First-principles data

Formula; Case; Functional; Average Si–As bond length (4 bonds of the defect Si, 64-site supercell, single k-point) [angstrom]
CuAu-type In₀.₅Ga₀.₅As; silicon atom occupying a gallium lattice site neighboring an indium monovacancy, (001)-layered In/Ga ordering (the real material is mostly random), 0 charge state, C1 defect symmetry; PBEsol at r2SCAN's lattice; 2.434